Q: What does r²SCAN+rVV10 give for BaMg2Cd4 in I4/mmm?
A: The net moment is 0.00 μB per atom.

Q: What does r²SCAN+rVV10 give for RbAuP in P4/nmm?
A: The net moment is 0.00 μB per atom.

Q: What does r2SCAN give for tetragonal PaCaP₂ in No. 141?
A: The net moment is 0.00 μB per atom.

Q: What does r2SCAN give for hexagonal Nb₂SiS in No. 187?
A: The net moment is 0.00 μB per atom.

Q: What does r2SCAN give for tetragonal SnTlZn₂Rh₄ in No. 123?
A: The net moment is 0.00 μB per atom.

Q: What does r2SCAN give for monoclinic Sn₂Cu₂Ba in No. 12?
A: The net moment is 0.00 μB per atom.

Q: What does r2SCAN give for trigonal Dy₂O₂Se in No. 164 (remark: 4f moments left out)?
A: The net moment is 0.00 μB per atom.

Task: estimate the r²SCAN+D4 result for AlPBr4Cl4 in P-43m.
Answer: net moment 0.00 μB per atom

Task: estimate the r²SCAN+rVV10 result for rhombohedral ordered K₀.₅Na₀.₅HgF₃ in No. 146.
Answer: net moment 0.00 μB per atom

Task: estimate the PBEsol result for LaNi4Be in P-6m2.
Answer: net moment 0.00 μB per atom

Task: estimate the r2SCAN result for orthorhombic Co₂UPa in No. 51 (remark: the magnetic order is undecided).
Answer: net moment 0.50 μB per atom

Q: What does r2SCAN give for half-Heusler CuMgSb in No. 216?
A: The net moment is 0.00 μB per atom.

Task: estimate the r2SCAN result for monoclinic Au₄Hf in No. 15.
Answer: net moment 0.00 μB per atom

Task: estimate the r2SCAN result for BaMgSbAs in P4/nmm.
Answer: net moment 0.00 μB per atom

Q: What does PBEsol give for tetragonal InCo₂P₂ in No. 139?
A: The net moment is 0.00 μB per atom.

Q: What does PBEsol give for monoclinic In₃Pt₄Pd₂Y₃ in No. 12?
A: The net moment is 0.00 μB per atom.